O-vacancy defect in an a-In-Ga-O film composition of In:Ga = 3:1 (atomic), N = 180 atoms, sample 6 by r2SCAN + transition-state theory (remark: a learned potential made the glass; not checked against measurements; corrected for the glass's own relaxation) → log10 of the defect's diffusivity in cm²/s (charge +2, at 100 °C) -17.5, log10 of the defect's diffusivity in cm²/s (charge +2, at 200 °C) -13.9, log10 of the defect's diffusivity in cm²/s (charge +2, at 300 °C) -11.6, log10 of the defect's diffusivity in cm²/s (charge +2, at 400 °C) -10.0
IGZO (P2/m, No. 10), F-F pair (F_{i}–F_{i}), chemically ordered cations, lowest-energy relaxed structure in each charge state by DFT-HSE06 (remark: not checked against measurements) → transition level above valence band (0/-2) 1.99 eV, pressure coefficient of the transition level's height above the valence band (0/-2) -14 meV/GPa, pressure coefficient of the transition level's depth below the conduction band (0/-2) 37 meV/GPa
clean GaN(10-10) slab, surface Ga atom (bonded to 3 N, and to O of the adsorbate; level with the adsorbate-free surface's top heavy atom) beside intact adsorbed acetic acid, adsorbed at a surface density of 1.01 × 10¹⁴ per cm² by r2SCAN+rVV10 (remark: at best metastable, as a reacted form is lower) → shortest bond length Ga-N 1.92 Å, longest bond length Ga-N 1.98 Å, bond length Ga-O (to the adsorbate) 1.85 Å
amorphous SiO2 surface with 4.1 OH groups per nm², band of the O-H stretch of hydrogen-bonded OH bonded to Si (the higher in wavenumber of 2 such; one mode per cell) at the reacting site before the step O-H* + SiH3(NiPr2) → O-SiH3* + HNiPr2, supercell cross-section 1.5 nm² by r2SCAN+rVV10 (remark: one small patch, and a learned potential made the glass) → mean length of the stretching bonds 0.972 Å, Cartesian force constant between the bond's two atoms (along the bond) 44.3 eV/Å², hydrogen-bond length from H to O 1.89 Å
clean (110) facet of W, reaction Ta(NtBu)(NMe2)3 → C10H26N4Ta* + H* (by C-H scission; Ta(NtBu)(NMe2)3 = (tert-butylimido)tris(dimethylamido)tantalum) at a full inhibitor layer of butanethiol (bound by BuSH → C4H9* + S* + ½ H2; 2.7 per nm²), less one molecule per cell,, simulation cell cross-section 1.48 nm² by r2SCAN+rVV10 (remark: an unconfirmed saddle; the inhibitors move aside, over an unknown barrier) → reacting C-H distance at the transition state 1.26 Å, reacting H-W distance at the transition state 1.83 Å, reacting C-W distance at the transition state 2.51 Å
Ce-substituted Pca2₁ HfO2, 12.5% of cation sites, 0 GPa, Hf28Ce4O64 quasirandom supercell, single configuration by DFT-HSE06 (remark: not checked against measurements) → lattice constant a 5.286 Å, lattice constant b 5.084 Å, lattice constant c 5.117 Å
ZnSe (F-43m), slip by 1/6[11-2] on (111), in the glide set, under 2% compressive biaxial strain in the plane by HSE06 on r2SCAN geometries (remark: not checked against measurements) → unstable stacking fault energy (relaxed only along the normal) 772 mJ/m², fault energy after the whole slip (relaxed only along the normal) 7.8 mJ/m²
gas-phase reaction SbMe2(iPr) → SbMe2 + iPr by r2SCAN-D4//PBE0-D3(BJ) → bond dissociation enthalpy at 298 K 196.8 kJ/mol